Computed values

DD-PBE0 on r2SCAN geometries gives an extra Mo atom in amorphous SiO2 of low density (Fermi level at mid-gap) (remark: not checked against measurements; the glass is a bond-switching model; a higher charge may be more stable) a stable charge state q of 1 e.

r2SCAN predicts that amorphous BN (sp²-bonded) containing one interstitial Sr atom (electron chemical potential at midgap) (remark: not checked against measurements; the glass is a bond-switching model) has a stable charge state q of 2 e.

HSE06 on r2SCAN geometries predicts that O on N's site at the threading edge (a-type) dislocation in AlN (P63mc) (Burgers vector 1/3⟨11-20⟩, line along [0001], glide plane (1-100), core structure: 4 ring, one defect per 10.0 Å of line) (remark: not checked against measurements) has an equilibrium charge state q at the dislocation core for EF = E_VBM + Eg/2 of 1 e, an equilibrium charge state q in the bulk for EF = E_VBM + Eg/2 of 1 e, a (+1/0) transition level above the bulk valence band maximum for the defect at the dislocation core of 3.17 eV, a (0/-2) transition level above the bulk valence band maximum for the defect at the dislocation core of 3.63 eV and a Fermi level above the bulk VBM at which the defect in the bulk changes between charge states +1 and -1 of 5.13 eV.